Calculated properties

We ran HSE06 hybrid DFT on an Au interstitial defect in ordered Mg₀.₅Zn₀.₅Se (space group P4̄m2) (alloy with ordered site occupancies) and found that its r_min(Au–Se), charge state q = +1 is 2.40 Å and its r_min(Au–Mg), charge state q = -1 is 2.71 Å.